Ag6AlCu5 in Amm2, neutral silver vacancy (next to 8 Ag, 2 Al and 2 Cu), pure-element reservoirs, 36-atom supercell; HSE06 (remark: doubtful: it includes the strain energy of another functional's geometry); defect formation enthalpy ΔH_f 0.45 eV
Al2NiTi in P4/mmm, neutral titanium antisite on the aluminum site, pure-element reservoirs, 32-atom supercell; r2SCAN; defect formation enthalpy ΔH_f 0.90 eV